Calculated properties

crystal  space group  system  functional  result
Zr7P4  C2/m  -  DFT-r2SCAN  Bader volume averaged over Zr sites 16.4 Å^3; Bader volume averaged over P sites 22.8 Å^3
C16H11N3PtS4  P-1  -  r2SCAN+rVV10  cohesive energy with SOC 5.08 eV/atom
ZrTi2Te  Cmcm  -  DFT-r2SCAN  Zr-site Vzz 7.43 ×10²¹ V/m²; asymmetry parameter η of the Zr EFG tensor 0.17; absolute value of the nuclear quadrupole coupling constant of zirconium 31.6 MHz; highest pure quadrupole resonance frequency of zirconium 9.43 MHz; Ti-site Vzz -1.93 ×10²¹ V/m²; asymmetry parameter η of the Ti EFG tensor 0.45
ScMgAuZn  F-43m  197Au Mössbauer spectrum  DFT-r2SCAN  Au quadrupole splitting 0.00 mm/s
Rb2SiTe2S  P-1  -  r2SCAN + SOC  Eg (r2SCAN+SOC) 2.12 eV
V6GaSi  Pm-3  -  DFT-r2SCAN  V/N 13 Å3/atom
Tc2P3  C2/m  -  DFT-r2SCAN  unscreened Drude plasma energy 2.60 eV; lowest unscreened intraband plasma energy over electric-field directions 1.77 eV; percentage of solar radiation absorbed by an opaque slab 56 %; daylight transmission at 10 nm thickness 28 %; avg. Im ε_inter for λ from 800 to 2500 nm 15
CsAm(SO4)2  P-3  -  DFT-r2SCAN  Bader volume averaged over Cs sites 37.3 Å^3; Bader volume averaged over Am sites 18.6 Å^3; Bader volume averaged over S sites 3.6 Å^3; Bader volume averaged over O sites 17.9 Å^3
In2O(TeO3)2  C2/c  -  DFT-r2SCAN  n(Te 5p) per atom summed over filled states 1.9; occupied Te 5p band centre relative to the VBM -4.34 eV; n(O 2p) per atom summed over filled states 4.9; occupied O 2p band centre relative to the VBM -2.80 eV
Rb2CuMnI6  Cm  -  r2SCAN+U+rVV10  average net Bader charge per Rb atom 0.85 e; average net Bader charge per Cu atom 0.49 e; average net Bader charge per Mn atom 1.19 e; average net Bader charge per I atom -0.56 e
Ba2AcRhO6  C2/m  -  DFT-r2SCAN  n(Ac 5f) per atom summed over filled states 0.6; normalized first moment of the occupied Ac 5f projected density of states about EF -2.52 eV; n(O 2p) per atom summed over filled states 4.9; normalized first moment of the occupied O 2p projected density of states about EF -2.61 eV
Na2BaCuV2O8  C2/c  -  DFT-r2SCAN  n-type DOS effective mass 21 mₑ; 300 K effective density of conduction-band states NC 2.4e+21 cm⁻³; energy distance to the next-lowest conduction band with the same spin orientation 0.00 eV; hole eff. mass 32 mₑ; DOS effective mass m*_DOS (holes) 18 mₑ; hole effective density of states (Nv) at 300 K 1.9e+21 cm⁻³
Sr2CaCu6(BO3)6  C2  -  r2SCAN+U  Ca-site Vzz 0.69 ×10²¹ V/m²; asymmetry parameter η of the Ca EFG tensor 0.36; absolute value of the nuclear quadrupole coupling constant of calcium 0.679 MHz; highest pure quadrupole resonance frequency of calcium 0.144 MHz
K7O2IBr2  I4/mmm  -  r2SCAN + SOC  valence-band spin splitting Δv 0.00 meV; valence-band spin-splitting coefficient α 0.00 eV Å; conduction-band spin splitting Δc 0.00 meV; CB spin-splitting coefficient α 0.00 eV Å
SrIn2SnO6  R3  119Sn Mössbauer parameters  DFT-r2SCAN  Sn isomer shift relative to CaSnO3 or SnO2 0.23 mm/s; Sn quadrupole splitting -0.14 mm/s; Sn-site Vzz 1.74 ×10²¹ V/m²; asymmetry parameter η of the Sn EFG tensor 0.00
Fr2CmO3  Cmc21  -  DFT-r2SCAN  μCm 5.52 Bohr magnetons
MgPd5Si2  Immm  -  DFT-r2SCAN  average net Bader charge per Mg atom 1.57 e; average net Bader charge per Pd atom -0.70 e; average net Bader charge per Si atom 0.97 e
Sr2OsO5(OH)  P1  -  DFT-r2SCAN  VB1–VB2 splitting in the spin channel of the VBM 1.49 eV
MgAg2Zn  Fm-3m  -  DFT-r2SCAN  interband ε2 at 0.5 eV 42; interband ε2 at 0.75 eV 8.7; interband ε2 at 1 eV 3.3; interband ε2 at 1.25 eV 1.6; interband ε2 at 1.5 eV 0.87; interband ε2 at 2 eV 1.6
CoNiZn2  Cmmm  -  DFT-r2SCAN  Fermi-level DOS projected onto Co 3d orbitals (per eV per Co atom) 0.40; Fermi-level DOS projected onto Ni 3d orbitals (per eV per Ni atom) 0.44; Fermi-level DOS projected onto Zn 3d orbitals (per eV per Zn atom) 0.009
C15H10O6Zn  P2/c  -  r2SCAN+rVV10  Bader volume averaged over Zn sites 9.7 Å^3; Bader volume averaged over H sites 5.2 Å^3; Bader volume averaged over C sites 9.8 Å^3; Bader volume averaged over O sites 16.1 Å^3
CsFeInCl6  C2  -  DFT-HSE06  calculated Eg^dir 3.55 eV
La2MgSi2  P4/mbm  -  DFT-r2SCAN  interband ε2 at 3 eV 13; interband ε2 at 5 eV 8.1
BaPb4S5  Immm  -  r2SCAN+rVV10  average net Bader charge per Ba atom 1.45 e; average net Bader charge per Pb atom 1.05 e; average net Bader charge per S atom -1.13 e
Cu3Ag  P-1  -  DFT-r2SCAN  colour parameter L* 86; CIELAB red-green coordinate a* 2; CIELAB yellow-blue coordinate b* 10; C*ab 10
Ca2MgPd2  Immm  -  DFT-r2SCAN  maximum ρλ over the transport axes 17.8 ×10⁻¹⁶ Ω m²
CuNiSe2  P-1  -  DFT-r2SCAN  unscreened Drude plasma energy 3.37 eV; lowest unscreened intraband plasma energy over electric-field directions 2.85 eV; lowest plasmon energy 19.79 eV; −ε′/ε″ (633 nm) 0.37; percentage of solar radiation absorbed by an opaque slab 46 %; daylight transmission at 10 nm thickness 41 %
K2CrP2S7  C2/m  -  r2SCAN+rVV10 shifted to the HSE06 gap  n(0) 2.20; electronic dielectric constant 4.83; optical constant n at 589 nm 2.32; long-wavelength Δn 0.223; birefringence at a wavelength of 589 nm 0.284; photon energy at which the direct absorption coefficient reaches 1 μm⁻¹ 2.61 eV
MnAgZn3  Cmcm  -  DFT-r2SCAN  maximum ρλ over the transport axes 33.6 ×10⁻¹⁶ Ω m²
EuTiO3  I4/mcm  151Eu Mössbauer spectrum  DFT-r2SCAN  Eu isomer shift relative to EuF3 -10.6 mm/s; europium nuclear quadrupole coupling e²Qq -13.04 mm/s; Eu-site Vzz -10.4 ×10²¹ V/m²; asymmetry parameter η of the Eu EFG tensor 0.00
B2 neptunium monotelluride  -  -  r2SCAN+rVV10  N(EF) with SOC 0.33 per eV per atom
Fr2MnF5  P4/mmm  -  r2SCAN+U shifted to the HSE06 gap  photon energy at which the direct absorption coefficient reaches 1 μm⁻¹ 6.23 eV; calculated absorption onset relative to the band gap 2.12 eV; photon energy at which the direct absorption coefficient reaches 10 μm⁻¹ 6.95 eV; direct-transition absorption coefficient α(589 nm) 0.00 per μm; maximum theoretical PV efficiency for a 0.5-micrometer-thick absorber (direct absorption only) 0.0 %